Calculations on MnCu5Ge2 [Amm2] with HSE06 (remark: not the ground state) yield a density of states within about 0.4 eV of the Fermi level of 0.213 states/eV per atom, a spin polarisation near the Fermi level of -0.43 %, a largest spin moment on one atom of 4.273 μB and an energy of mixing from Mn3Ge and Cu3Ge in the P63/mmc structure of -17.50 meV/atom.
With rSCAN, we obtain for Hf incorporated on the Bi sublattice in rhombohedral bismuth iron oxide (site fraction 1/6) (remark: doubtful) a net spin moment of the cell of 0.361 μB and a largest spin moment on one atom of 3.959 μB.
With PBEsol, we obtain for the (010) facet of calcium lanthanum tantalum oxide Ca2LaTaO6 [C2/m] (11.7 Å thick layer) a surface energy of 0.90 J/m².
With optB88-vdW, we obtain for the Pd-Au-In compound Pd2Au3In3 [P31m] a density of states within about 0.4 eV of the Fermi level of 0.252 states/eV per atom.
Calculations on Sn incorporated on the Si sublattice in ZrSiP2 [Pm] (14.3% Sn substitution) with PBEsol yield a density of states within about 0.4 eV of the Fermi level of 0.087 states/eV per atom.
Calculations on In substituting for Ge in V7Ge [Pm-3] (1 in 4) with LDA yield a density of states within about 0.4 eV of the Fermi level of 1.121 states/eV per atom.
Calculations on ZrTi3Si4O16 [C2] with r²SCAN yield an energy of formation of -3.12 eV per atom.
With r²SCAN, we obtain for the neutral N vacancy (site 3 of 8) in tantalum tungsten molybdenum nitride Ta2W5MoN8 [P1] (supercell size: 32 atoms, reference: pure elements) a defect formation energy of 0.04 eV.
Calculations on the (010) facet of beryllium mercury zinc telluride BeHgZnTe3 [Imm2] (6.4 Å thick layer) with PBEsol yield a surface energy of 0.33 J/m².
Calculations on a distrontium stannate(110) slab [Cmce] (5.2 Å thick layer) with WC yield a surface energy of 1.17 J/m².
With PBEsol, we obtain for the Ti-Au compound TiAu4 [I4/m] a volume of 16.5 Å³ per atom.
With PBEsol+SOC, we obtain for the magnesium vanadium oxide Mg3VO4 [Pm-3m] a largest spin moment on one atom of 2.409 μB and a largest orbital moment on one atom, in size of 0.030 μB.
Calculations on the (110) facet of Zr-Pd-Ag compound ZrPd2Ag [P4/mmm] (9.7 Å thick layer) with r²SCAN yield a calculated band gap of 0.00 eV.
With HSE06, we obtain for CrClBr2 [C2/m] a largest spin moment on one atom of 2.824 μB.
With HSE12s, we obtain for the (110) surface of TiRu2Ni3Al4 [P4mm] (6.3 Å film) a density of states within about 0.2 eV of the Fermi level of 0.344 states/eV per atom.
Calculations on As incorporated on the Pt sublattice in Pt-In compound Pt2In3 [P-3m1] (site fraction 1/12) with rMS-RPBEl (remark: doubtful: it includes the strain energy of another functional's geometry) yield a substitution energy of 2.15 eV.
Calculations on As substituting for Se in Sn3Ge4SeTe6 [R3m] (1 in 4) with r²SCAN+rVV10 yield a substitution energy of 0.81 eV.
Calculations on Mg2In3 [R-3m] with HISS yield a density of states within about 0.2 eV of the Fermi level of 0.324 states/eV per atom.
Calculations on a (11-20) film of MgCN2 (about 8 Å thick, with Ba for the outermost Mg) with HISS+SOC yield an ionization potential of 3.48 eV.
Calculations on the (010) surface of CrZrTaC3 [Imm2] (6.7 Å film) with WC yield a density of states within about 0.2 eV of the Fermi level of 0.542 states/eV per atom, a spin polarisation near the Fermi level of 50.64 % and a largest spin moment on one atom of 2.183 μB.
With r²SCAN, we obtain for Ga2Al2AsSb3 [Pmm2] a calculated widest gap near the Fermi level of 0.521 eV and a calculated gap between filled and empty levels of 0.521 eV.
Calculations on the neutral Y vacancy in Mg-Y-Pt compound MgYPt2 [Fm-3m] (supercell size: 32 atoms, reference: pure elements) with HSE06 (remark: doubtful: it includes the strain energy of another functional's geometry) yield a defect formation energy of 3.58 eV.
With r²SCAN, we obtain for a neutral Co-on-Al antisite defect (next to 6 Al, 3 Co and 3 Cu) in Ir-Co-Cu-Al compound IrCoCu2Al6 [P3m1] (cell size N_atoms = 40) (remark: doubtful) a net spin moment of the cell of 2.748 μB.
Calculations on a neutral Te interstitial in hafnium indium telluride Hf4InTe8 [R-3m] (supercell size: 52 atoms, reference: pure elements) with LDA (remark: doubtful: it includes the strain energy of another functional's geometry) yield a defect formation energy of 0.68 eV.